1. Zr3Rh2PdAl3 (space group P31m), Mn substituting for Rh, 1 in 6: r2SCAN+SOC N(E) within ~0.4 eV of EF 0.510 states/eV per atom
2. MgCo (space group Fd-3m), neutral native Co interstitial, 24-atom cell: HSE12s N(E) within ~0.4 eV of EF 0.351 states/eV per atom, spin polarization near EF -26.08 %, total spin magnetic moment of the cell 27.15 Bohr magnetons, largest on-site spin moment 2.395 Bohr magnetons